crystal	space group	system	functional	strain energy [meV/atom]	average in-plane stress (tensile positive) [GPa]
CaCuTeF	P4/nmm	-1.5% biaxial strain in the (001) plane	DFT (LDA)	2.620	-1.611
Ga₃AlPAs₃	Pmm2, orthorhombic	+1% biaxial strain in the (001) plane	GFN1-xTB (tight binding)	1.189	0.824